DFT results

surface decomposition of CH<sub>4</sub>* to CH<sub>3</sub>* + H* on the Si termination of CoSi<sub>2</sub>(111); r2SCAN+rVV10//rev-vdW-DF2 (remark: not checked against measurements); energy of reaction with all species adsorbed separately: -0.37 eV
elementary step CH<sub>3</sub>CO* + O* → CH<sub>2</sub>CO* + OH* on Ru(0001); RPBE//rev-vdW-DF2 (remark: not checked against measurements); energy of reaction with all species adsorbed separately: 0.74 eV
amorphous Si<sub>40</sub>O<sub>70</sub> cell representing SiOₓ at x = 1.75, reaction Si-O + NH3 → Si-NH2 + H-O of one molecule with one Si-O bond, lowest-lying among such bonds considered; r2SCAN+rVV10 (remark: this method missed its lab check on reaction energies; the glass is a bond-switching model); reaction energy ΔE referenced to the isolated molecule and the bare glass, negative if favorable: -0.24 eV
methyl-functionalized amorphous SiO<sub>2</sub> (model of SiOCH) with 2.8 Si-CH<sub>3</sub>/nm² and 1.4 OH/nm², reaction O-[C4H12NSi]* + Ru(acac)3 → O-Ru(acac)2* + [C4H12NSi]acac (Ru(acac)3 = tris(acetylacetonato)ruthenium) at a full inhibitor layer of bis(dimethylamino)dimethylsilane (bound by SiMe2(NMe2)2 + H* → SiC4H12N* + C2H7N; 0.7 per nm²), supercell area of 1.45 nm²; optB88-vdW//r2SCAN+rVV10 (remark: not checked against measurements; one patch of a glass that a learned potential made; the slab may have a lower form); reaction energy from the separated reactants to the adsorbed products: -0.35 eV; ΔE<sub>rxn</sub> (separated reactants → separated products): 1.69 eV
the reaction CH2C(C)CH2* → CH2CC* + CH2* on Al-terminated θ-CuAl2(001); optB88-vdW//rev-vdW-DF2 (remark: not checked against measurements; the surface itself rearranges); energy of reaction with all species adsorbed separately: 0.06 eV
amorphous Al2O3 with 7.2 OH per nm², reaction C2H3O2* + H2O → AcOH + OH* at a full inhibitor layer of acetic acid (bound by AcOH + OH* → C2H3O2* + H2O; 5.4 per nm²), 1.11 nm² cell; optB88-vdW//r2SCAN+rVV10 (remark: r2SCAN+rVV10 missed its lab check on layers' densities and losses; one patch of a glass that a learned potential made; the slab has a lower form); reaction energy from the separated reactants to the adsorbed products: 0.38 eV; ΔE<sub>rxn</sub> (separated reactants → separated products): 1.13 eV; energy required to desorb the gaseous product: 0.74 eV
reaction (Cp)* → cyclo[CCHCHCHCH]* + H* on Si-terminated C54-TiSi2(111); optB88-vdW//rev-vdW-DF2 (remark: not checked against measurements; the surface itself rearranges); energy of reaction with all species adsorbed separately: 0.19 eV
amorphous Si<sub>3</sub>N<sub>4</sub> with surface densities of 4.3 NH<sub>2</sub> and 4.3 NH per nm², reaction Mo(NtBu)2(NMe2)2 → MoC12H30N4* (in which the surface's N-Si bond parts; Mo(NtBu)2(NMe2)2 = bis(tert-butylimido)bis(dimethylamido)molybdenum), supercell area of 2.33 nm²; r2SCAN+rVV10 (remark: not checked against measurements; its edge-sharing tetrahedra may be unusually reactive; one patch of a glass that a learned potential made; other bonds change too; the slab has a lower form); energy change from isolated reactants to adsorbed products, surface annealed: -1.83 eV
the reaction CH2NH* → CH2* + NH* on Si-terminated NbSi2(10-12); rev-vdW-DF2 (remark: not checked against measurements; the surface itself rearranges); energy of reaction with all species adsorbed separately: -1.07 eV
adsorbate-free m-HfO<sub>2</sub>(-111), ligand transfer O* + SF4 → O-SF3* + F*, which hands F to a top Hf atom (originally bonded to 6 O), cell area 1.31 nm²; RPBE//r2SCAN+rVV10 (remark: not checked against measurements); reaction energy relative to the separated reactants: -0.81 eV; lowest reaction energy found among the sites, separated reactants to product: -0.86 eV
Al(CH<sub>3</sub>CH(CH<sub>3</sub>)O)(C<sub>2</sub>H<sub>5</sub>)* → Al(C<sub>2</sub>H<sub>5</sub>)* + CH<sub>3</sub>CH(CH<sub>3</sub>)O* on the Al-terminated γ-TiAl(110) surface; r2SCAN+rVV10//rev-vdW-DF2 (remark: this method puts whole depositions too far uphill; the slab's lower magnetic state isn't used); energy of reaction with all species adsorbed separately: 0.22 eV
C–C bond cleavage in C2* to give 2 C* on Ir(111); RPBE//rev-vdW-DF2 (remark: not checked against measurements); energy of reaction with all species adsorbed separately: -0.87 eV
C<sub>2</sub>H<sub>5</sub>(ads) → C<sub>2</sub>H<sub>4</sub>(ads) + H(ads) on the Rh(111) surface; RPBE//rev-vdW-DF2 (remark: not checked against measurements); energy of reaction with all species adsorbed separately: -0.21 eV
bare (110) face of molybdenum, reaction MoO2Br2 → MoO2Br* + Br* at a full inhibitor layer of bis(dimethylamino)dimethylsilane (bound by SiMe2(NMe2)2 → SiC6H17N2* + ½ H2; 2.0 per nm²), less one molecule per cell,, supercell area of 1.54 nm²; rev-vdW-DF2//r2SCAN+rVV10 (remark: not checked against measurements; other bonds change too); reaction energy from the separated reactants to the adsorbed products: -5.63 eV
elementary step Cu(C<sub>2</sub>H<sub>4</sub>)* + * → Cu* + C<sub>2</sub>H<sub>4</sub>* on Cu(111); optB88-vdW//rev-vdW-DF2 (remark: this method puts whole depositions too far uphill); energy of reaction with all species adsorbed separately: 0.57 eV
the reaction C2H6* → 2 CH3* on Al/Rh-terminated RhAl(110); optB88-vdW//rev-vdW-DF2 (remark: not checked against measurements); energy of reaction with all species adsorbed separately: 0.74 eV
Si(111), with one F on each top Si atom, etch step (*Si)3SiF + F2(g) → (*Si)2SiF2 + *SiF (F2 breaking the Si-Si back bond), 1.15 nm² cell; ωB97M-V//r2SCAN+rVV10 (remark: not checked against measurements); reaction energy relative to the separated reactants: -6.97 eV
reaction MoI* + H* → Mo* + HI* on Si-terminated hexagonal MoSi2(10-11); r2SCAN+rVV10//rev-vdW-DF2 (remark: this method puts whole depositions too far uphill); energy of reaction with all species adsorbed separately: 2.77 eV
reaction Mo((CH3)3CN)(NH)* → Mo((CH3)3CN)N* + H* on Mo/N-terminated β-Mo2N(001); RPBE//rev-vdW-DF2 (remark: this method puts whole depositions too far uphill; the program warned about an electronic state); energy of reaction with all species adsorbed separately: 0.53 eV
the reaction CH3N(C)CH3* → N(CH3)2* + C* on Al/Ni-terminated NiAl(110); RPBE//rev-vdW-DF2 (remark: not checked against measurements); energy of reaction with all species adsorbed separately: 0.56 eV
Ta(CH<sub>3</sub>O)<sub>2</sub>* dissociation into Ta(CH<sub>3</sub>O)* + CH<sub>3</sub>O* on the nitrogen-terminated (10-11) surface of ε-TaN; RPBE//rev-vdW-DF2 (remark: this method puts whole depositions too far uphill); energy of reaction with all species adsorbed separately: 0.02 eV
reaction Ti(CH3CH(CH3)O)3(NH2)* + H* → Ti(CH3CH(CH3)O)2(NH2)* + CH3CH(CH3)OH* on N/Ti-terminated TiN(100); RPBE//rev-vdW-DF2 (remark: this method puts whole depositions too far uphill); energy of reaction with all species adsorbed separately: 0.92 eV
the reaction SiHI* → SiI* + H* on Ru/Si-terminated CsCl-type RuSi(110); RPBE//rev-vdW-DF2 (remark: not checked against measurements); energy of reaction with all species adsorbed separately: -0.03 eV
bare Co(0001), reaction HfCl4 → HfCl3* + Cl* at a full inhibitor layer of (dimethylamino)trimethylsilane (bound by SiMe3(NMe2) → SiC5H14N* + ½ H2; 2.0 per nm²), less one molecule per cell,, 1.47 nm² cell; optB88-vdW//r2SCAN+rVV10 (remark: not checked against measurements); reaction energy from the separated reactants to the adsorbed products: -2.26 eV